DFT results

interstitial C at the coincidence interface of tetragonal MoSi2(110) with N-terminated WC-type TaN(0001), one solute atom per 0.71 nm², matched at 4:9 surface cells, rotated by 0.1°, TaN strained by 2.8% and 2.5% by r²SCAN (remark: not checked against measurements; an idealized interface, with no sites tried inside the TaN; the fracture surfaces are metastable; the host has moments that may be an artifact) → free-surface segregation energy from an interstitial site in bulk MoSi2 (negative if bound) (solute on the MoSi2 fracture surface) -4.21 eV